First-principles data

Calculations on the Si/amorphous Ti₀.₅₀Si₀.₅₀ interface (sample 11) with As in place of Si at site 3 of layer 1 (neighboring atoms: 6 Ti and 2 Si) with r2SCAN (our DFT code, on VASP's structure) yield a bulk-to-site segregation energy of -0.92 eV and a shift in the Schottky barrier for electrons of 0.001 eV.

With HSE06 (VASP, unrelaxed), we obtain for P_Si at the a-Ti₀.₅₀(Si,Ge)0.50/Si₀.₅Ge₀.₅ contact (sample 12, plane 3, site 2, neighbours: 2 Ge, 2 Si) a bulk-to-site segregation energy of -0.63 eV and a shift in the Schottky barrier for electrons of -1.05 eV.